DFT (r2SCAN) predicts that an H atom (neighbours In at 1.85 Å (which has 4 O), In at 1.90 Å (4 O); nearest O at 2.59 and 2.60 Å) at interstitial H (charge -1; as H on metal; nearest metals In at 1.8 Å, In at 1.9 Å, Ga at 3.1 Å, Ga at 3.2 Å and Zn at 3.4 Å) in InGaZnO$_4$ (amorphous) (remark: such values missed their lab check, which had only other elements; a learned potential made the glass; usually not the lowest form at this charge; includes a lasting rearrangement of the glass) has a ²H quadrupole coupling constant C_Q of 0.062 MHz and a quadrupolar asymmetry parameter η$_Q$ of 0.33.